{"formula": "ordered Al0.5Ga0.5P", "sg": "P3m1, #156", "xc": "DFT-PBEsol", "elastic constant C33 [GPa]": 180.5, "elastic constant C44 [GPa]": 38.47}
{"formula": "ordered Cd0.5Zn0.5Se", "sg": "P3m1, #156", "xc": "DFT-PBE", "elastic constant C33 [GPa]": 93.07, "elastic constant C44 [GPa]": 16.27, "Poisson's ratio (Hill average)": 0.330, "longitudinal speed of sound in a polycrystal [km/s]": 3.778, "transverse speed of sound in a polycrystal [km/s]": 1.901, "elastic Debye temperature [K]": 211.9}